DFT results

Cu₂Ir (P-3m1, trigonal) / vdW-DF-C09 (remark: without LO-TO splitting) / highest phonon wavenumber at q = 0 (without LO–TO splitting): 256 cm^-1